Simulation summary

the study of a defect in DD-RSH-CAM (in r²SCAN+rVV10's lattice) gives N vacancy in Sr5Bi3N in I4/mcm a DD-RSH-CAM depth of the N vacancy's deepest charge transition level from the nearer of the VBM and CBM of 0.41 eV and a donor ionisation energy E$_C$ − E$_D$ calculated with DD-RSH-CAM of 0.23 eV.